First-principles data

Q: What does DFT-r2SCAN give for Nb3 Ta3 Zn2 (R-3, #148) (superlattice period 2 + 2)?
A: The density of electronic states g(E) within roughly 0.4 eV on either side of the Fermi level is 1.121 states/eV per atom.

Q: What does PBEsol+DMFT give for Al4 Cr1 Ti4 W1 (P4/m, #83)?
A: The largest lasting magnetic moment of any d shell in the paramagnetic regime is 3.863 μB and the maximum instantaneous local moment of a d shell is 4.030 μB.